According to r²SCAN, Ba2NiRuO6 [Fm-3m, no. 225] has an average volume per atom of 12.8 Å3/atom.
At the r²SCAN level, AgScSe2 [R3m, no. 160] shows an average volume per atom of 23.8 Å3/atom.
At the r2SCAN+D4 level, Sb6O5Cl8 [P1, no. 1] shows a magnetic moment per atom of 0.00 μ_B/atom.
According to G0W0 with the Bethe-Salpeter equation (from r2SCAN), BaBi2O6 [P-31m, no. 162] (remark: estimated for the indirect exciton, with the direct one at 2.79 eV) has a calculated optical gap E_opt from G_0W_0 plus the Bethe-Salpeter equation of 2.72 eV. When it is measured, the optical gap is 2.6 eV (diffuse reflectance).